Computed values

| formula | space group | case | method | remark | result |
|---|---|---|---|---|---|
| magnesium lanthanum nickel arsenide (MgLaNi2As2) | P-3m1, No. 164 | - | r²SCAN | - | density of states within about 0.2 eV of the Fermi level 0.492 states/eV per atom; Drude plasma energy (mean over directions) 3.797 eV; Drude plasma energy (in the basal plane) 3.677 eV; Drude plasma energy (along c) 4.026 eV; resistivity times mean free path, ρλ (mean over directions) 16.35 10⁻¹⁶ Ω m²; resistivity times mean free path, ρλ (in the basal plane) 16.95 10⁻¹⁶ Ω m² |
| In-Ga compound In3Ga | Pm-3m, No. 221 | - | r²SCAN | - | formation energy 0.07 eV per atom |
| oxygen | P4_2/mnm, No. 136 | external pressure of 4.5 GPa | mTASK | - | largest spin moment on one atom 0.848 μB |
| Ni-Al compound Ni2Al | Fd-3m, No. 227 | - | LDA | - | density of states within about 0.2 eV of the Fermi level 1.147 states/eV per atom |
| Ag-Cu-Al compound AgCuAl4 | R-3m, No. 166 | fixed RuCuAl4 cell | HSE12 | - | density of states within about 0.2 eV of the Fermi level 0.226 states/eV per atom |
| AlSBr | P3m1, No. 156 | - | r2SCAN+rVV10 | - | volume 21.9 Å³ per atom |
| Ca-Mg-Cu compound Ca3MgCu2 | P4/mmm, No. 123 | (100) in-plane biaxial strain of +1% | PET-OMat-S (machine-learned potential) | without LO-TO splitting | highest zone-center phonon frequency 191 cm⁻¹ |
| Nb-Co compound Nb2Co | I4/mcm, No. 140 | (110) in-plane biaxial strain of +1.5% | HSE06 | - | density of states within about 0.2 eV of the Fermi level 0.601 states/eV per atom; energy relative to the unstrained cell 3.575 meV/atom; mean in-plane stress, positive in tension 2.406 GPa |